wurtzite GaN, Fe dopant on a Ga site neighboring an O dopant on a N site (Fe_Ga–O_N), charge 0, spin 2, about Cs symmetry, nucleus: Ga with 4 N at 1.92 to 1.96 Å, 3.12 Å from the atom with the most spin, mean of 2 alike / HSE06 / C_Q(⁶⁹Ga) -5.81 MHz / EFG asymmetry parameter η 0.80 / ∫(ρ↑ − ρ↓) dV over the atom's Voronoi cell 0.007 electrons / atomic s spin population ρ_s (PAW sphere) 0.002 electrons / integrated p spin density inside the atomic PAW sphere 0.003 electrons / integrated d spin density inside the atomic PAW sphere 0.002 electrons
beta-Ga2O3 (C2/m), Be on Ga's site next to Ge on Ga's site, charge +1, spin 1/2, on the Ga site with 4 O at a mean 1.84 Å and the Ga site with 4 O at a mean 1.84 Å, about C1 symmetry, nucleus: Ga with 4 O at 1.84 to 1.87 Å, 3.35 Å from the atom with the most spin / r2SCAN on HSE06 geometries / C_Q(⁶⁹Ga) 21.4 MHz / ∫(ρ↑ − ρ↓) dV over the atom's Voronoi cell 0.000 electrons